{"compound": "AgAuCl4", "space_group": "No. 15", "method": "r2SCAN+rVV10", "rigidity modulus [GPa]": 6.5, "modulus of elasticity [GPa]": 17.7, "lateral contraction ratio ν": 0.35, "crystallographic density Dx [g/cm^3]": 5.15, "K [GPa]": 19.4, "universal anisotropy factor AU": 2.5}
{"compound": "Y3Cu9Zn2", "space_group": "Immm", "method": "r2SCAN meta-GGA", "minimum Cu–Cu interatomic distance [angstrom]": 2.43, "nearest-neighbour Cu–Zn distance [angstrom]": 2.47, "nearest-neighbour Y–Cu distance [angstrom]": 2.89}
{"compound": "MgGaAlF6", "space_group": "No. 149", "method": "r2SCAN meta-GGA", "electron occupation of the 2p subshell per fluorine atom": 5.7, "barycentre of the filled part of the F 2p band referenced to the valence band edge Ev [eV]": -3.94}
{"compound": "Y2CrVO8", "space_group": "No. 22", "method": "r2SCAN+U", "magnitude of the V quadrupole coupling constant [MHz]": 5.40, "highest V NQR frequency [MHz]": 1.15}
{"compound": "Sc3GeN2", "space_group": "P63/mmc", "method": "r2SCAN meta-GGA", "formation energy per atom [eV atom⁻¹]": -1.70}
{"compound": "AcGeRuO6", "space_group": "No. 163", "method": "r2SCAN meta-GGA", "Bader volume averaged over Ac sites [Å³]": 22.4, "Bader volume averaged over Ge sites [Å³]": 6.1, "Bader volume averaged over Ru sites [Å³]": 9.9, "Bader volume averaged over O sites [Å³]": 13.9}
{"compound": "C22H17N", "space_group": "No. 5", "method": "r2SCAN+rVV10", "average C Bader charge [e]": 0.02, "average H Bader charge [e]": 0.06, "average N Bader charge [e]": -1.34}
{"compound": "Ag4GaAl2", "space_group": "No. 156", "method": "r2SCAN meta-GGA", "width of the hyperbolic region [eV]": 0.00, "average interband ε₂ between 800 and 2500 nm": 57}
{"compound": "La5Ge2Te2", "space_group": "No. 64", "method": "r2SCAN+rVV10", "zz component of the Ge electric-field-gradient tensor in its principal axis system [×10²¹ V/m²]": 4.70, "quadrupole asymmetry parameter for germanium": 0.66, "magnitude of the Ge quadrupole coupling constant [MHz]": 22.3, "highest Ge NQR frequency [MHz]": 3.58, "zz component of the Te electric-field-gradient tensor in its principal axis system [×10²¹ V/m²]": -2.26, "quadrupole asymmetry parameter for tellurium": 0.77}
{"compound": "Ca4Au5Si3", "space_group": "No. 8", "method": "r2SCAN meta-GGA", "plasma energy ħω_p [eV]": 2.85, "rms electron group velocity at EF [×10⁵ m/s]": 3.96, "product of resistivity and mean free path [×10⁻¹⁶ Ω m²]": 30.5, "lowest Drude plasma frequency [eV]": 1.76, "maximum Drude plasma frequency [eV]": 3.89, "resistivity scaling figure of merit ρλ for the best axis [×10⁻¹⁶ Ω m²]": 15.5}
{"compound": "Mg8Pd2Au", "space_group": "No. 12", "method": "r2SCAN meta-GGA", "volume [Å³ per atom]": 19.0}
{"compound": "TiMo5", "space_group": "No. 12", "method": "r2SCAN meta-GGA", "average Ti Bader charge [e]": 1.21, "average Mo Bader charge [e]": -0.24}